First-principles data

Formula & Case & Theory & Remark & C_Q (e²qQ/h) of ⁶⁷Zn [MHz] & EFG asymmetry parameter η \\
\hline
a-InGaZnO4 (low density, 5.24 g/cc) & Zn atom (bonded to 3 O; to 4 O without the defect; 2.92 Å from the defect) at an O vacancy holding one H (charge +1; as H on metal; the missing O was bonded to 1 In and 2 Zn; nearest metals Zn at 1.8 Å, In at 2.2 Å, Zn at 2.9 Å, Ga at 3.1 Å and Ga at 3.2 Å) & r2SCAN meta-GGA & such values missed their lab check; a learned potential made the glass & 52.9 & 0.16 \\